DFT results

[r2SCAN] TiVCu in P4/nmm: volume = 14.0 Å³/atom
[r²SCAN+rVV10] TlAg2InTe4 in I-4: nearest neighbours (Ag–Te) = 2.77 Å, nearest neighbours (In–Te) = 2.81 Å, nearest neighbours (Tl–Te) = 2.88 Å
[r2SCAN] SrLa2Ni in R3m: width of hyperbolic range = 0.00 eV, mean interband ε2 from 800 to 2500 nm = 34
[HSE06] Rb2TmTe3O12 in R-3m (remark: 4f levels left out): calculated gap of one spin = 3.71 eV